Computed values

[LDA] Ga0.75Sc0.25N (wurtzite), Gd content 2.08% of cation sites, zero stress, single Ga35Sc12GdN48 SQS, homogeneous polarization switching via the nonpolar h-BN-like phase (remark: the same calculation in r2SCAN+rVV10 missed its lab check; real films switch at far lower fields): intrinsic coercive field from the maximum slope of the switching path, forward = 23.7 MV/cm, ideal coercive field from the steepest point of the switching energy profile, backward = 23.6 MV/cm
[PBEsol] Pca2₁ Hf0.5Zr0.5O2 with 9.38% Ce on the cation sites, stress-free, single Zr15Hf14Ce3O64 special quasirandom structure, collective polarization reversal through the Pbcm intermediate with oxygen crossing the cation planes (remark: the same calculation in r2SCAN+rVV10 missed its lab check; real films switch at far lower fields): intrinsic coercive field from the maximum slope of the switching path, forward = 15.4 MV/cm, ideal coercive field from the steepest point of the switching energy profile, backward = 15.4 MV/cm
[r2SCAN] Hf0.5Zr0.5O2:Sc (Pca2₁, 6.25% cation-site substitution, 1.56% of O sites vacant for charge balance), uniform cation-plane-crossing switching path through Pbcm (oxygen crosses), (111) film, ε_biax = -1%, one quasirandom Hf15Zr15Sc2O63 cell (remark: the same calculation in r2SCAN+rVV10 missed its lab check; real films switch at far lower fields): intrinsic coercive field from the maximum slope of the switching path, forward = 17.3 MV/cm, ideal coercive field from the steepest point of the switching energy profile, backward = 16.8 MV/cm
[r2SCAN] ZnO (wurtzite), Mg content 50% of cation sites, Zn24Mg24O48 SQS (one configuration), (0001) film strained biaxially by -1%, homogeneous +P to -P or reverse switching through the layered hexagonal structure (remark: the same calculation in r2SCAN+rVV10 missed its lab check; real films switch at far lower fields): intrinsic coercive field from the maximum slope of the switching path, forward = 27.3 MV/cm, ideal coercive field from the steepest point of the switching energy profile, backward = 27.2 MV/cm
[r2SCAN] polar orthorhombic (Pca21) HfO2 with Ce on 18.8% of the cation sites, stress-free, one quasi-random Hf26Ce6O64 cell, uniform polarization reversal through the tetragonal structure (remark: the same calculation in r2SCAN+rVV10 missed its lab check; real films switch at far lower fields): intrinsic coercive field from the maximum slope of the switching path, forward = 10.7 MV/cm, ideal coercive field from the steepest point of the switching energy profile, backward = 9.7 MV/cm
[LDA] ZrO2:Ga (Pca2₁, 6.25% cation-site substitution, 1.56% of O sites vacant for charge balance), stress-free, single Zr30Ga2O63 special quasirandom structure, collective polarization reversal through the Pbcm intermediate with oxygen crossing the cation planes (remark: the same calculation in r2SCAN+rVV10 missed its lab check; real films switch at far lower fields): intrinsic coercive field from the maximum slope of the switching path, forward = 15.4 MV/cm, ideal coercive field from the steepest point of the switching energy profile, backward = 13.7 MV/cm
[r2SCAN+rVV10] (Ca, Hf)-codoped w-Al0.67Sc0.33N with Ca on 2.08% and Hf on 2.08% of cation sites, zero stress, single Al30Sc16HfCaN48 SQS, homogeneous polarization switching via the nonpolar h-BN-like phase (remark: this method missed its lab check; real films switch at far lower fields): intrinsic coercive field from the maximum slope of the switching path, forward = 11.5 MV/cm, ideal coercive field from the steepest point of the switching energy profile, backward = 11.0 MV/cm
[LDA] HfO2:Sr (Pca2₁, 3.12% cation-site substitution, 1.56% of O sites vacant for charge balance), uniform cation-plane-crossing switching path through Pbcm (oxygen crosses), (111) film, ε_biax = 0%, one quasirandom Hf31SrO63 cell (remark: the same calculation in r2SCAN+rVV10 missed its lab check; real films switch at far lower fields): intrinsic coercive field from the maximum slope of the switching path, forward = 21.5 MV/cm, ideal coercive field from the steepest point of the switching energy profile, backward = 19.7 MV/cm
[PBEsol] ZrO2:Ba (Pca2₁, 3.12% cation-site substitution, 1.56% of O sites vacant for charge balance), 0% biaxially strained (001) film, disorder represented by a single Zr31BaO63 SQS, concerted polarization flip, polar and spacer layers exchanging roles (remark: the same calculation in r2SCAN+rVV10 missed its lab check; real films switch at far lower fields): intrinsic coercive field from the maximum slope of the switching path, forward = 9.4 MV/cm, ideal coercive field from the steepest point of the switching energy profile, backward = 7.3 MV/cm
[PBEsol] HfO2:In (Pca2₁, 18.8% cation-site substitution, 4.69% of O sites vacant for charge balance), stress-free cell, one SQS of composition Hf26In6O61, uniform +P to -P reversal, polar ↔ spacer layers (remark: the same calculation in r2SCAN+rVV10 missed its lab check; real films switch at far lower fields): intrinsic coercive field from the maximum slope of the switching path, forward = 6.6 MV/cm, ideal coercive field from the steepest point of the switching energy profile, backward = 3.8 MV/cm
[r2SCAN+rVV10] wurtzite GaN with Sc on 41.7% of the cation sites, (0001) film at -3% biaxial strain, one quasi-random Ga28Sc20N48 cell, uniform polarization reversal through the layered hexagonal structure (remark: this method missed its lab check; real films switch at far lower fields): intrinsic coercive field from the maximum slope of the switching path, forward = 35.6 MV/cm, ideal coercive field from the steepest point of the switching energy profile, backward = 34.6 MV/cm
[LDA] Pca2₁ HfO2 with 12.5% Sc on cation sites and 6.25% F on anion sites, stress-free cell, one SQS of composition Hf28Sc4O60F4, uniform +P to -P reversal, polar ↔ spacer layers (remark: the same calculation in r2SCAN+rVV10 missed its lab check; another path to the same state is lower; real films switch at far lower fields): intrinsic coercive field from the maximum slope of the switching path, forward = 23.8 MV/cm, ideal coercive field from the steepest point of the switching energy profile, backward = 13.6 MV/cm